compound	space group	case	functional	remark	result
Sn2TeS6	P-31m	holes	HSE06+SOC	-	thermopower S with 1e+18 carriers/cm³ at room temperature 536 μV K⁻¹; thermopower S with 1e+19 carriers/cm³ at room temperature 338 μV K⁻¹; thermopower S with 1e+20 carriers/cm³ at room temperature 151 μV K⁻¹; thermopower S with 1e+21 carriers/cm³ at room temperature 44 μV K⁻¹
AsAuCa	P63/mmc	-	r²SCAN	-	mean vibrational wavenumber of the Ca sublattice 144 cm-1; mean vibrational wavenumber of the Au sublattice 73 cm-1; mean vibrational wavenumber of the As sublattice 147 cm-1
ordered Hg0.5Zn0.5S	Cm	n-type carriers	HSE06+SOC	-	thermopower S with 1e+18 carriers/cm³ at room temperature -249 μV K⁻¹; thermopower S with 1e+19 carriers/cm³ at room temperature -92 μV K⁻¹; thermopower S with 1e+20 carriers/cm³ at room temperature -25 μV K⁻¹
CuO5Se2	C2/c	-	r²SCAN+rVV10	-	constant-volume specific heat (Cv, 298 K) 0.503 J g⁻¹ K⁻¹
AlLi3O5Si	Pna21	temp. 300 K	r²SCAN	-	median mean free path of heat-carrying phonons 75 nm; median group velocity of heat-carrying phonons 4.5 km/s; median phonon scattering time for heat-carrying modes 16 ps
FO2W	C2/c	-	r²SCAN+U	without LO-TO splitting	top zone-centre optical mode 934 cm-1
Ba3GeS5	Pnma	-	r²SCAN+rVV10	-	average on-site IFC (Ba) 65 N/m; average on-site IFC (Ge) 294 N/m; average on-site IFC (S) 106 N/m
Ba3La4O9	R3	-	r²SCAN	signs depend on the cell's orientation	piezoelectric coefficient d11 2.6 pC/N; piezoelectric coefficient d14 5.4 pC/N; piezoelectric coefficient d15 -8.7 pC/N; piezoelectric coefficient d22 -0.2 pC/N; piezoelectric coefficient d31 2.2 pC/N; piezoelectric coefficient d33 -8.0 pC/N
AgInO8W2	P2/c	temp. 300 K	r²SCAN	-	median group velocity of heat-carrying phonons along the direction of highest thermal conductivity 1.5 km/s; median τ of heat-carrying phonons along the κ_max direction 5.0 ps
CaMgP2Se6	R3	-	r²SCAN and r²SCAN+rVV10	signs depend on the cell's orientation	electro-optical coefficient r22 1.62 pm/V; electro-optical coefficient r33 -0.95 pm/V; electro-optical coefficient r11 0.24 pm/V; electro-optical coefficient r41 0.06 pm/V; electro-optical coefficient r13 0.03 pm/V; electro-optical coefficient r51 0.02 pm/V
Ag2Ba2F7	C2/m	-	r²SCAN	has imaginary modes	lowest phonon frequency ω_min (imaginary shown as negative) -39 cm-1; ω_max 405 cm-1; highest Γ-point LO phonon wavenumber 405 cm-1
AuF6Sr2	Cmce	temp. 300 K	r²SCAN	-	a-axis phonon thermal conductivity κph 2.8 W m⁻¹ K⁻¹; κL along b 3.3 W m⁻¹ K⁻¹; phonon thermal conductivity parallel to c 3.3 W m⁻¹ K⁻¹
Nb2O6Sn	R3	-	r²SCAN	-	frequency of the strongest IR mode 641 cm-1; intensity of the strongest IR band 3215 km/mol; total infrared intensity 17149 km/mol; highest polar longitudinal optical phonon frequency 937 cm-1
Pb2(BO3)Br	P321	-	r²SCAN	-	conduction-band Fröhlich electron–phonon coupling constant 3.72; polaron binding energy for electrons 114 meV; electron polaron mass 2.2 mₑ; Fröhlich polaron coupling constant for holes 4.26; Eb (hole polaron) 130 meV; polaron-renormalised hole mass 3.2 mₑ
PtSe4	P21/c	hole carriers	HSE06+SOC	-	thermopower S with 1e+18 carriers/cm³ at 900 K -12 μV K⁻¹; thermopower S with 1e+19 carriers/cm³ at 900 K -10 μV K⁻¹; thermopower S with 1e+20 carriers/cm³ at 900 K 13 μV K⁻¹; thermopower S with 1e+21 carriers/cm³ at 900 K 74 μV K⁻¹
EuFSbZn	P4/nmm	temp. 300 K	r²SCAN	-	a-axis phonon thermal conductivity κph 2.7 W m⁻¹ K⁻¹; κL along b 2.7 W m⁻¹ K⁻¹; phonon thermal conductivity parallel to c 2.1 W m⁻¹ K⁻¹